Calculated properties

- W vacancy near the interface of amorphous HfO2 on monolayer WS2, distance 3.1 Å from interface 2 into the WS2 monolayer, site bonded to 6 S atoms: HSE06+D3(BJ) (remark: one site in one model; the carrier is trapped on other atoms nearby; this method missed its lab check) transition level above valence band of monolayer WS2 (-1/-2) 1.27 eV, transition level below conduction band of monolayer WS2 (-1/-2) 0.79 eV, transition level above valence band of amorphous HfO2 (-1/-2) 2.63 eV, transition level below conduction band of amorphous HfO2 (-1/-2) 2.93 eV, transition level above valence band of monolayer WS2 (-2/-3) 1.80 eV, transition level below conduction band of monolayer WS2 (-2/-3) 0.27 eV